According to RPBE, NO on θ = 0.5 ML O (threefold hollows, 2×1) on Mo(110) (coverage 0.89 per nm², intact) (remark: a bond of the surface opens) has a shortest bond from adsorbate N to surface Mo of 2.03 Å.

According to CCSD(T)//ωB97X-D3(BJ), the gas-phase ion-pair dissociation e⁻ + TeOF₄ → TeOF₃⁺ + F⁻ + e⁻ (remark: not checked against measurements; a ground state's spin is unsure) has a thermodynamic threshold (T = 0 K) of 11.08 eV.

According to HISS, Li on Hf's site in monoclinic HfO2 (space group P21/c) (net spin 1 μB at charge 0 and 0 μB at charge -1) (remark: such values missed their lab check) has an Eem^vert (e⁻ capture, initial q = 0) of 2.84 eV and a vertical excitation energy from the defect level to the CBM, initial charge state -1 of 6.27 eV.

According to RPBE//r2SCAN+rVV10, the reaction O(surface) + 2 HF(g) → 2 F(surface) + H2O(g) on SiO₂(0001) (α-quartz, initially bare, Si-O-Si terminated) after O → 2 F substitution at 3.5 sites/nm² (1.44 nm² cell) (remark: not checked against measurements; a rebuilt layer, which a real surface needn't reach) has an avg. reaction energy, zero to current coverage of -1.51 eV and a mean energy of reaction for raising the coverage from 2.8 per nm² to this value of -2.41 eV.